DFT results

Ta3Cr8In [P3m1, #156] by r2SCAN meta-GGA -> states at Fermi level with spin-orbit coupling 0.56 per eV per atom
Ca2AgAu2 [Immm, #71] by r2SCAN meta-GGA -> plasma frequency 5.09 eV, rms Fermi velocity 7.36 ×10⁵ m/s, resistivity times mean free path 14.9 ×10⁻¹⁶ Ω m², lowest plasma frequency 4.42 eV, highest plasma frequency 6.11 eV, resistivity times mean free path along best axis 10.8 ×10⁻¹⁶ Ω m²
Sm5O4(SeO3)2Cl3 [C2/m] by r2SCAN meta-GGA -> mean electron mass 1.80 m_e
Li2SrPuBr8 [P-1, #2] by r2SCAN+rVV10 -> electron mass (at 20° from the normal to the ab plane) 24 m_e
Ac2AgP2O [C2/m, #12] by r2SCAN meta-GGA -> energy of formation -1.85 eV/atom
C6H12N2O6P2Zn2 [P21/c] by r2SCAN + spin-orbit coupling -> valence spin splitting 0.00 meV, valence spin splitting coefficient α 0.00 eV Å, conduction spin splitting 0.00 meV, conduction spin splitting coefficient α 0.00 eV Å
Ti2FeIrSb2 [R3m, #160] by r2SCAN meta-GGA -> elastic constant (C11) 213 GPa, elastic constant (C12) 90.5 GPa, elastic constant (C13) 88.5 GPa, elastic constant (C33) 222 GPa, elastic constant (C44) 66.7 GPa, elastic constant (C14) -4.2 GPa
Ba2In4GaSn3 [P-4m2, #115] by r2SCAN meta-GGA -> states at Fermi level with spin-orbit coupling 0.28 per eV per atom